Simulation summary

Task: estimate the DFT (r2SCAN) result for Cu migration by the interstitial mechanism in Ti2AlN (space group P63/mmc) (remark: not checked against measurements).
Answer: barrier to migration parallel to the (001) plane 0.62 eV, upper bound on the 3D migration barrier 6.49 eV and formation energy of the highest transition state for Cu migration, referenced to bulk Cu 1.73 eV

Task: estimate the PBEsol on r2SCAN geometries result for vacancy-assisted indium migration in tungsten silicide (space group I4/mmm) (on Si's site, paired with a vacancy of Si) (remark: not checked against measurements; activation energies built on it missed their lab check).
Answer: barrier to migration parallel to the (001) plane 0.88 eV, upper bound on the 3D migration barrier 1.68 eV and E_saddle,max (solute hops) − E_min (solute–vacancy pair) 0.51 eV

Task: estimate the DFT-PBEsol result for diffusion of the interstitial H along the Σ5 (310)[001] symmetric tilt grain boundary in CsCl-type IrAl (remark: not checked against measurements).
Answer: migration barrier Em, [001] direction 0.31 eV, migration barrier Em, [13̄0] direction 1.04 eV, lowest-direction migration energy relative to bulk -0.24 eV and migration barrier in the easiest direction minus the bulk's, plus the segregation energy -1.78 eV

Q: What does RPBE give for the rhodium monovacancy on the mixed aluminum–rhodium termination of CsCl-type RhAl(211) (ideal cut) (remark: the same calculation in r2SCAN missed its lab check on pure metals' adatoms; this ideal face wouldn't be stable in equilibrium)?
A: The hopping barrier along [011̄] is 2.16 eV and the migration barrier perpendicular to [011̄] is 2.69 eV.